First-principles data

| Compound | Case | Theory | Remark | ⁶⁹Ga isotropic hyperfine coupling constant [MHz] | Principal ⁶⁹Ga hyperfine coupling constant of smallest magnitude [MHz] | Intermediate-magnitude principal component of the gallium-69 hyperfine interaction [MHz] | Principal ⁶⁹Ga hyperfine coupling constant of largest magnitude [MHz] |
|---|---|---|---|---|---|---|---|
| amorphous InGaZnO4 of low density (5.24 g/cm³) | Ga atom (neighbours O at 1.84, 1.87 and 1.96 Å; nearest metal Ga at 3.03 Å; 1.75 Å from the defect) with the most spin in its sphere at an O vacancy (charge +1; the missing O was bonded to 2 Ga and 1 Zn; nearest metals Ga at 1.8 Å, Zn at 2.1 Å, Ga at 2.7 Å, Zn at 3.1 Å and Zn at 3.6 Å) | r²SCAN | not checked against measurements; a learned potential made the glass; this method's Ga and In couplings were 30 to 70% too small in two measured radicals; the isotropic part lacks core polarization; this form is never the stable one in HSE06 | 2705 | 2629 | 2630 | 2856 |
| amorphous-phase Ga<sub>2</sub>O<sub>3</sub> | Ga atom (neighbours O at 1.87, 1.90 and 1.90 Å; H at 1.72 Å; nearest metal Ga at 2.89 Å; 1.57 Å from the defect) at an O vacancy holding one H (charge 0; as H on metal; the missing O was bonded to 3 Ga; nearest metals Ga at 1.6 Å, Ga at 2.0 Å, Ga at 2.1 Å, Ga at 3.3 Å and Ga at 3.4 Å) | HSE06 on r2SCAN geometries | not checked against measurements; a learned potential made the glass; this method's Ga and In couplings were 30 to 70% too small in two measured radicals; the isotropic part lacks core polarization; this form is never the stable one in HSE06 | 587 | 556 | 558 | 645 |
| amorphous Ga-Zn-O with Ga:Zn = 5:1 | Ga atom (neighbours O at 1.84, 1.86, 1.87 and 1.95 Å; nearest metal Ga at 2.96 Å; 3.73 Å from the defect) at an O vacancy (charge +1; the missing O was bonded to 3 Ga; nearest metals Ga at 1.7 Å, Ga at 1.8 Å, Ga at 2.3 Å, Ga at 3.4 Å and Ga at 3.4 Å) | HSE06 on r2SCAN geometries | not checked against measurements; a learned potential made the glass; this method's Ga and In couplings were 30 to 70% too small in two measured radicals; the isotropic part lacks core polarization; this form is never the stable one in HSE06 | 38.1 | 36.0 | 36.4 | 42.0 |